DFT results

Crystal & Symmetry & System & Functional & Remark & Result \\
\hline
isolated Ir adatom at an Ge-alloyed A-type step edge on Ir(111) (Ge in alternate edge sites) & - & - & RPBE & the same calculation in r2SCAN+rVV10 missed its lab check on barriers; the adatom is metastable, as it's lower once it enters or rearranges the surface; it may sink or react before it hops; the added element's arrangement is assumed & hopping barrier on the upper terrace 0.299 eV; hopping barrier along the step's foot 1.007 eV; barrier for descending the step by a hop, from its upper edge 0.076 eV; Ehrlich-Schwoebel barrier by a hop (descent saddle less terrace saddle) -0.343 eV; barrier for descending the step by exchange, from its upper edge 0.076 eV; Ehrlich-Schwoebel barrier by exchange (descent saddle less terrace saddle) -0.343 eV \\
the gas-phase reaction [Hf(OEt)4]2 → 2 Hf(OEt)4 & - & - & a collision-limit estimate on ωB97M-V//PBE0-D3(BJ) & not checked against measurements & log10 of an upper bound on the high-pressure rate constant in s⁻¹ (200 °C) 5.5; log10 of an upper bound on the high-pressure rate constant in s⁻¹ (300 °C) 8.7; log10 of an upper bound on the high-pressure rate constant in s⁻¹ (400 °C) 10.9 \\
gas-phase reaction SeCl(OMe) → SeCl + OMe & - & - & a collision-limit estimate on ωB97M-V//PBE0-D3(BJ) & not checked against measurements & log10 of an upper bound on the high-pressure rate constant in s⁻¹ (200 °C) -6.9; log10 of an upper bound on the high-pressure rate constant in s⁻¹ (300 °C) -2.7; log10 of an upper bound on the high-pressure rate constant in s⁻¹ (400 °C) 0.3 \\
diffusion of the O vacancy along the (101) twin boundary in monoclinic HfO2 & - & q = +2 & r2SCAN meta-GGA & not checked against measurements; no finite-size charge correction & migration barrier (along [010]) 1.29 eV; migration barrier (along [-101]) 0.85 eV; migration barrier in the easiest direction minus the bulk's 0.04 eV \\
V_Mo on the bcc Mo(321) surface & - & non-reconstructed surface & r2SCAN + transition-state theory with r2SCAN vibrations & this method missed its lab check on pure metals' adatoms & log10 of the defect's own diffusion coefficient in cm²/s at 300 °C (along [-111]) -11.2; log10 of the surface mass-transport diffusivity δD in cm³/s at 100 °C (along [-111]) -31.6; log10 of the surface mass-transport diffusivity δD in cm³/s at 300 °C (along [-111]) -23.9; log10 of the surface mass-transport diffusivity δD in cm³/s at 400 °C (along [-111]) -21.8 \\
Hf₀.₅Zr₀.₅O₂ with the tetragonal P42/nmc structure & - & 0% biaxial strain relative to the polar phase's (111) plane, lowest-energy orientation for this phase, one Hf₁₆Zr₁₆O₆₄ SQS cell & r2SCAN meta-GGA & not checked against measurements & computed band gap 4.8 eV \\
unsupported 4-cation-layer (101) slab cleaved from ferroelectric o-ZrO₂ (Pca21) & - & polar c axis, OH⁻ groups added to the positive face and H⁺ ions to the negative face, 1 of each per 37 Å² surface cell & r2SCAN+rVV10 & not checked against measurements & mean bond length of O bound to 2 cations (at the polarization's positive face) 2.03 Å; mean Bader charge of O bound to 2 cations (at the polarization's positive face) -1.28 e; mean bond length of O bound to 3 cations (at the polarization's positive face) 2.17 Å; mean Bader charge of O bound to 3 cations (at the polarization's positive face) -1.33 e; mean bond length of OH bound to 2 cations (at the polarization's positive face) 2.22 Å; mean Bader charge of OH bound to 2 cations (at the polarization's positive face) -0.71 e \\
Al₇InN₈ & Cm & Mo_In center, atomically ordered alloy & DD-RSH-CAM & - & emission width at 300 K (electron capture at charge +2) 0.67 eV \\